DFT results

[r²SCAN] Si: the Si(001) surface with 1 C, 2 Cl and 1 Si added, structure 68f52f: energy from the start = -2.30 eV